zinc-blende InP, V_{P}, charge 0, spin 1/2, about D2d symmetry, nucleus: P with 4 In at 2.56 Å, 6.54 Å from the atom with the most spin, mean of 8 alike | r2SCAN on HSE06 geometries (remark: this charge is never the stable one; a mean over unlike nuclei or directions; the isotropic part lacks core polarization) | isotropic ³¹P hyperfine coupling a 19.2 MHz | axial ³¹P hyperfine coupling b (A∥ = a + 2b) 2.38 MHz
zinc-blende GaP [F-43m], vacancy of P, charge 0, spin 1/2, about Cs symmetry, nucleus: P with 4 Ga at 2.35 to 2.37 Å, 2.35 Å from the atom with the most spin, mean of 2 alike | PBEsol on HSE06 geometries (remark: this charge is never the stable one; the isotropic part lacks core polarization; in a test radical the isotropic part was over 25% off the all-electron value) | isotropic ³¹P hyperfine coupling a 74.7 MHz | axial ³¹P hyperfine coupling b (A∥ = a + 2b) 11.2 MHz